Computed values

formula; symmetry; functional; E_form [eV per atom]
ScZn3C2; P6/mmm, #191; WC; 0.61
Cs2TeBr3I3; R3m, #160; SevenNet-l3i5 (machine-learned potential); -1.07